{"formula": "Ir thermal ALD process Ir(CH2CHCH2)3/O3/H2 on Ir(211)", "case": "doses: 10 Pa for 2 s then 100 Pa for 10 s then 100 Pa for 10 s, with 5 s purges", "xc": "a mean-field microkinetic model on optB88-vdW//rev-vdW-DF2 (worse than guessing on published processes)", "remark": "this model missed its lab check; every site acts as a step edge in the model; the precursor already loosens a ligand as it lands; the model has no sink for the precursor's carbon, so any that stays limits growth; no sign that the precursor is stable; the window has gaps; near this end, the outcome rests on a by-product's vapour pressure, which is very unsure; near this end, growth that counts as self-limited may still rise with the dose", "upper bound of the ALD temperature window, 50–400 °C scan [°C]": 300}
{"formula": "thermal atomic layer deposition of Ru on Ru(0001) from RuOF4 and N2H4, with RuOF4 dosed first", "case": "doses: 10 Pa for 2 s then 100 Pa for 10 s, with 5 s purges", "xc": "a mean-field microkinetic model on optB88-vdW//rev-vdW-DF2 (worse than guessing on published processes)", "remark": "this model missed its lab check; the window has gaps", "upper bound of the ALD temperature window, 50–400 °C scan [°C]": 400}
{"formula": "Mo(PhEt)2/purge/O2/purge sequence for thermal Mo ALD on Mo(110)", "case": "doses: 10 Pa for 2 s then 100 Pa for 10 s, with 5 s purges, PhEt: ethylbenzene", "xc": "a mean-field microkinetic model on rev-vdW-DF2 (worse than guessing on published processes)", "remark": "this model missed its lab check; the model has no sink for the precursor's carbon, so any that stays limits growth; no sign that the precursor is stable; saturation is unsure, as dense layers rebuild the surface; rests on which adsorbates are assumed to crowd each other; the precursor may go on decomposing, so the real window may end far lower; the film may be impure", "upper bound of the ALD temperature window, 50–400 °C scan [°C]": 400}
{"formula": "Rh(hfac)(CO)2/HI/H2 thermal ALD process for Rh on Rh(111)", "case": "doses: 10 Pa for 2 s then 100 Pa for 10 s then 100 Pa for 10 s, with 5 s purges, hfac: hexafluoroacetylacetonate", "xc": "a mean-field microkinetic model on RPBE//rev-vdW-DF2 (worse than guessing on published processes)", "remark": "this model missed its lab check; the model has no sink for the precursor's carbon, so any that stays limits growth; no sign that the precursor is stable", "upper bound of the ALD temperature window, 50–400 °C scan [°C]": 400}
{"formula": "PtSi thermal ALD (PtCl2(CO)2 → Si2H6 pulse sequence) on PtSi(011) (Si-terminated, b < a < c)", "case": "doses: 10 Pa for 2 s then 100 Pa for 10 s, with 5 s purges", "xc": "a mean-field microkinetic model on rev-vdW-DF2 (worse than guessing on published processes)", "remark": "this model missed its lab check; growth from the precursor alone may be false; the model has no sink for the precursor's carbon, so any that stays limits growth; no sign that the precursor is stable; some by-products' volatility is assumed; saturation is unsure, as dense layers rebuild the surface; a dose's limit may be the assumed depth at some temperatures", "upper bound of the ALD temperature window, 50–400 °C scan [°C]": 400}
{"formula": "thermal ALD of RhSi on Si-terminated MnP-type RhSi(011) (axes b < a < c) from RhCp(CO)2, then SiH2Cl2", "case": "doses: 10 Pa for 2 s then 100 Pa for 10 s, with 5 s purges", "xc": "a mean-field microkinetic model on optB88-vdW//rev-vdW-DF2 (worse than guessing on published processes)", "remark": "this model missed its lab check; the model has no sink for the precursor's carbon, so any that stays limits growth; no sign that the precursor is stable; some by-products' volatility is assumed", "upper bound of the ALD temperature window, 50–400 °C scan [°C]": 400}